AuRhSc (space group No. 194) by DFT-r2SCAN => number of electrons in occupied 3d states per Sc atom 1.8, occupied Sc 3d band centre relative to E_F -2.83 eV, number of electrons in occupied 4d states per Rh atom 8.6, occupied Rh 4d band centre relative to E_F -2.23 eV, number of electrons in occupied 5d states per Au atom 9.6, occupied Au 5d band centre relative to E_F -5.17 eV
MgAl2(PO4)3 (space group Cc) by DFT-r2SCAN => number of electrons in occupied 3p states per Al atom 0.7, occupied Al 3p band centre relative to E_F -4.63 eV, number of electrons in occupied 3p states per P atom 1.0, occupied P 3p band centre relative to E_F -5.07 eV, number of electrons in occupied 2p states per O atom 5.1, occupied O 2p band centre relative to E_F -2.75 eV
InAg₂Ca (space group No. 225) by DFT-r2SCAN => number of electrons in occupied 4d states per Ag atom 9.8, occupied Ag 4d band centre relative to E_F -5.05 eV, number of electrons in occupied 5s states per In atom 1.5, occupied In 5s band centre relative to E_F -5.60 eV, number of electrons in occupied 5p states per In atom 3.0, occupied In 5p band centre relative to E_F -2.17 eV
Cs2Gd2Bi2S (space group I4/mmm) by r2SCAN+rVV10 => number of electrons in occupied 5p states per Cs atom 6.0, occupied Cs 5p band centre relative to E_F -9.74 eV, number of electrons in occupied 5d states per Gd atom 1.9, number of electrons in occupied 4f states per Gd atom 7.1, occupied Gd 4f band centre relative to E_F -5.77 eV, number of electrons in occupied 6s states per Bi atom 1.7
CuCeOS (space group No. 129) by DFT-r2SCAN => number of electrons in occupied 5d states per Ce atom 1.3, occupied Ce 5d band center relative to the valence band maximum -5.33 eV, number of electrons in occupied 4f states per Ce atom 1.2, occupied Ce 4f band center relative to the valence band maximum -0.67 eV, number of electrons in occupied 3d states per Cu atom 9.8, occupied Cu 3d band center relative to the valence band maximum -3.40 eV
PtIr₃Rh₁₂ (space group No. 123) by DFT-r2SCAN => number of electrons in occupied 4d states per Rh atom 8.1, occupied Rh 4d band centre relative to E_F -3.22 eV, number of electrons in occupied 5d states per Ir atom 7.8, occupied Ir 5d band centre relative to E_F -3.60 eV, number of electrons in occupied 5d states per Pt atom 8.8, occupied Pt 5d band centre relative to E_F -3.92 eV
CaMn2O4 (space group Cmcm) by r2SCAN+U => number of electrons in occupied 3d states per Mn atom 4.9, occupied Mn 3d band center relative to the valence band maximum -4.30 eV, number of electrons in occupied 2p states per O atom 5.2, occupied O 2p band center relative to the valence band maximum -3.94 eV
NiPtBi (space group P-3m1) by r2SCAN+rVV10 => number of electrons in occupied 3d states per Ni atom 8.8, occupied Ni 3d band centre relative to E_F -1.64 eV, number of electrons in occupied 5d states per Pt atom 9.0, occupied Pt 5d band centre relative to E_F -3.59 eV, number of electrons in occupied 6s states per Bi atom 1.9, occupied Bi 6s band centre relative to E_F -10.95 eV
RhPd₂Sb (space group No. 216) by DFT-r2SCAN => number of electrons in occupied 4d states per Pd atom 9.4, occupied Pd 4d band centre relative to E_F -2.96 eV, number of electrons in occupied 4d states per Rh atom 8.5, occupied Rh 4d band centre relative to E_F -2.39 eV, number of electrons in occupied 5s states per Sb atom 1.5, occupied Sb 5s band centre relative to E_F -10.64 eV
IrLa₄Ge₃ (space group No. 25) by DFT-r2SCAN => number of electrons in occupied 5d states per La atom 2.1, occupied La 5d band centre relative to E_F -1.96 eV, number of electrons in occupied 4f states per La atom 0.2, occupied La 4f band centre relative to E_F -1.58 eV, number of electrons in occupied 5d states per Ir atom 8.0, occupied Ir 5d band centre relative to E_F -2.48 eV
C₁₂H₁₆Cl₂CuN₄O₈ (space group No. 2) by r2SCAN+rVV10 => number of electrons in occupied 2p states per C atom 2.8, occupied C 2p band center relative to the valence band maximum -5.40 eV, number of electrons in occupied 2p states per O atom 4.7, occupied O 2p band center relative to the valence band maximum -4.10 eV, number of electrons in occupied 3p states per Cl atom 1.4, occupied Cl 3p band center relative to the valence band maximum -8.62 eV
Ga₁₂Ni₂Mg₅ (space group No. 65) by DFT-r2SCAN => number of electrons in occupied 3d states per Ni atom 8.9, occupied Ni 3d band centre relative to E_F -2.33 eV, number of electrons in occupied 4s states per Ga atom 1.2, occupied Ga 4s band centre relative to E_F -6.61 eV, number of electrons in occupied 4p states per Ga atom 2.5, occupied Ga 4p band centre relative to E_F -3.81 eV
K₆TeCl₄ (space group No. 63) by r2SCAN+rVV10 => number of electrons in occupied 3p states per Cl atom 5.8, occupied Cl 3p band center relative to the valence band maximum -3.81 eV
AlIn₂MgLa (space group No. 119) by DFT-r2SCAN => number of electrons in occupied 5p states per In atom 2.5, occupied In 5p band centre relative to E_F -2.75 eV, number of electrons in occupied 3p states per Al atom 2.3, occupied Al 3p band centre relative to E_F -3.31 eV
Cu₄KSe₃ (space group No. 123) by DFT-r2SCAN => number of electrons in occupied 3p states per K atom 6.0, occupied K 3p band centre relative to E_F -14.51 eV, number of electrons in occupied 3d states per Cu atom 9.8, occupied Cu 3d band centre relative to E_F -2.29 eV, number of electrons in occupied 4p states per Se atom 5.0, occupied Se 4p band centre relative to E_F -3.73 eV
VHf₂Ge₂ (space group No. 127) by DFT-r2SCAN => number of electrons in occupied 4p states per Ge atom 3.0, occupied Ge 4p band centre relative to E_F -3.70 eV
BiLaS₃ (space group No. 11) by r2SCAN+rVV10 => number of electrons in occupied 3p states per S atom 4.7, occupied S 3p band center relative to the valence band maximum -2.27 eV
Ce2TaWN6 (space group P21/c) by DFT-r2SCAN => number of electrons in occupied 5d states per Ce atom 1.5, occupied Ce 5d band centre relative to E_F -4.21 eV, number of electrons in occupied 4f states per Ce atom 1.0, occupied Ce 4f band centre relative to E_F -1.82 eV, number of electrons in occupied 5d states per Ta atom 2.6, occupied Ta 5d band centre relative to E_F -4.63 eV
AlAgCl₄ (space group No. 82) by r2SCAN+rVV10 => number of electrons in occupied 4d states per Ag atom 9.9, occupied Ag 4d band center relative to the valence band maximum -1.25 eV, number of electrons in occupied 3p states per Al atom 1.5, number of electrons in occupied 3p states per Cl atom 5.5, occupied Cl 3p band center relative to the valence band maximum -2.36 eV
ZrIr6Si4 (space group P-6m2) by DFT-r2SCAN => number of electrons in occupied 4d states per Zr atom 2.9, occupied Zr 4d band centre relative to E_F -3.29 eV, number of electrons in occupied 5d states per Ir atom 8.1, occupied Ir 5d band centre relative to E_F -3.84 eV, number of electrons in occupied 3p states per Si atom 2.8, occupied Si 3p band centre relative to E_F -5.37 eV
Zn₂LuNaF₈ (space group No. 97) by DFT-r2SCAN => number of electrons in occupied 5d states per Lu atom 0.9, occupied Lu 5d band center relative to the valence band maximum -3.43 eV, number of electrons in occupied 4f states per Lu atom 14, occupied Lu 4f band center relative to the valence band maximum -0.89 eV, number of electrons in occupied 3d states per Zn atom 9.9, occupied Zn 3d band center relative to the valence band maximum -3.41 eV
Ga₃PdBa (space group No. 107) by DFT-r2SCAN => number of electrons in occupied 5p states per Ba atom 5.9, occupied Ba 5p band centre relative to E_F -13.27 eV, number of electrons in occupied 4d states per Pd atom 9.3, occupied Pd 4d band centre relative to E_F -3.14 eV, number of electrons in occupied 4s states per Ga atom 1.2, occupied Ga 4s band centre relative to E_F -5.95 eV
MgV2Rh9 (space group P4/mmm) by DFT-r2SCAN => number of electrons in occupied 3d states per V atom 3.7, occupied V 3d band centre relative to E_F -2.34 eV, number of electrons in occupied 4d states per Rh atom 8.2, occupied Rh 4d band centre relative to E_F -2.90 eV
AgMg₄Y (space group No. 189) by DFT-r2SCAN => number of electrons in occupied 4d states per Y atom 2.7, occupied Y 4d band centre relative to E_F -1.24 eV, number of electrons in occupied 4d states per Ag atom 9.8, occupied Ag 4d band centre relative to E_F -5.42 eV
ZnRh₂NiC (space group No. 123) by DFT-r2SCAN => number of electrons in occupied 2p states per C atom 3.3, occupied C 2p band centre relative to E_F -6.09 eV
Pd₆BaGe₄ (space group No. 187) by DFT-r2SCAN => number of electrons in occupied 5p states per Ba atom 5.9, occupied Ba 5p band centre relative to E_F -13.36 eV, number of electrons in occupied 4d states per Pd atom 9.3, occupied Pd 4d band centre relative to E_F -3.50 eV, number of electrons in occupied 4s states per Ge atom 1.5, occupied Ge 4s band centre relative to E_F -8.97 eV
SnGaCuRhLa (space group No. 129) by DFT-r2SCAN => number of electrons in occupied 5s states per Sn atom 1.3, occupied Sn 5s band centre relative to E_F -7.89 eV, number of electrons in occupied 5p states per Sn atom 2.6, occupied Sn 5p band centre relative to E_F -3.19 eV
Zn₂Ca₂Sr₅ (space group No. 64) by DFT-r2SCAN => number of electrons in occupied 3d states per Zn atom 10, occupied Zn 3d band centre relative to E_F -7.33 eV
monoclinic Cu₆La by DFT-r2SCAN => number of electrons in occupied 5d states per La atom 2.7, occupied La 5d band centre relative to E_F -2.77 eV, number of electrons in occupied 4f states per La atom 0.2, occupied La 4f band centre relative to E_F -2.31 eV, number of electrons in occupied 3d states per Cu atom 9.7, occupied Cu 3d band centre relative to E_F -3.01 eV
AuCu₄Pt (space group No. 47) by DFT-r2SCAN => number of electrons in occupied 5d states per Pt atom 9.2, occupied Pt 5d band centre relative to E_F -3.13 eV, number of electrons in occupied 3d states per Cu atom 9.8, occupied Cu 3d band centre relative to E_F -2.60 eV, number of electrons in occupied 5d states per Au atom 9.7, occupied Au 5d band centre relative to E_F -4.99 eV
IrAg₂NaCl₈ (space group No. 10) by r2SCAN+rVV10 => number of electrons in occupied 4d states per Ag atom 9.7, occupied Ag 4d band centre relative to E_F -2.80 eV, number of electrons in occupied 5d states per Ir atom 7.2, occupied Ir 5d band centre relative to E_F -2.91 eV, number of electrons in occupied 3p states per Cl atom 5.4, occupied Cl 3p band centre relative to E_F -2.82 eV
Ag₃Pd₂La₂ (space group No. 12) by DFT-r2SCAN => number of electrons in occupied 4d states per Ag atom 9.8, occupied Ag 4d band centre relative to E_F -5.02 eV